Crystal & Symmetry & System & Theory & Remark & Result \\
\hline
cubic scandium trialuminide & Pm3̄m & silver dopant on a scandium site & PBEsol & not checked against measurements & relative formation energy of Ag (most stable site = 0) under extreme Al-rich conditions, at which a native defect forms at no energy cost 0.14 eV; relative formation energy of Ag (most stable site = 0) under extreme Sc-rich conditions, at which a native defect forms at no energy cost 3.52 eV; formation energy above that of the most favorable Ag site, for chemical potentials at the middle of their allowed range 1.83 eV \\
tetragonal moly disilicide & I4/mmm & silver dopant on a silicon site & r2SCAN & not checked against measurements; may not be converged with the cell's size & relative formation energy of Ag (most stable site = 0) under extreme Mo-rich conditions, at which a native defect forms at no energy cost 0.00 eV; relative formation energy of Ag (most stable site = 0) under extreme Si-rich conditions, at which a native defect forms at no energy cost 3.78 eV; formation energy above that of the most favorable Ag site, for chemical potentials at the middle of their allowed range 0.00 eV \\
TiSi2 & Fddd & Ag on Ti's site, with a the shortest axis and c the longest & RPBE & not checked against measurements & relative formation energy of Ag (most stable site = 0) under extreme Ti-rich conditions, at which a native defect forms at no energy cost 1.91 eV; relative formation energy of Ag (most stable site = 0) under extreme Si-rich conditions, at which a native defect forms at no energy cost 0.00 eV; formation energy above that of the most favorable Ag site, for chemical potentials at the middle of their allowed range 0.00 eV \\
cubic cobalt disilicide & Fm3̄m & silver dopant on a silicon site & RPBE & not checked against measurements & relative formation energy of Ag (most stable site = 0) under extreme Co-rich conditions, at which a native defect forms at no energy cost 0.00 eV; relative formation energy of Ag (most stable site = 0) under extreme Si-rich conditions, at which a native defect forms at no energy cost 1.35 eV; formation energy above that of the most favorable Ag site, for chemical potentials at the middle of their allowed range 0.67 eV \\